Calculated properties

DD-PBE0 predicts that a single N-for-O substitution in an amorphous InGaZnO4 model obtained by cooling at 270 K ps⁻¹ (site: O, original coordination: 2 Ga (1.83, 1.99 Å) + 2 In (2.21, 2.45 Å), Fermi level: CBM, reference states: ½N2 and ½O2) (remark: a learned potential made the glass; not checked against measurements, and a related check on crystals missed; a single hole may be bound too weakly; one site in one model; may include the glass's own relaxation) has an energy of formation for charge state 0 of 4.83 eV. r²SCAN gives Cl on O's site in amorphous In-Zn oxide (In:Zn = 1:2) (at an O site originally bonded to Zn at 1.96 Å, Zn at 2.03 Å, In at 2.06 Å, In at 2.46 Å, Fermi level at the conduction band minimum, against ½Cl2 and ½O2) (remark: a learned potential made the glass; not checked against measurements; one site in one model; the ion has left its site, so it's more like an interstitial near a neutral vacancy; in a larger cell the conduction band may take its electrons) an energy of formation for charge state -1 of 2.12 eV.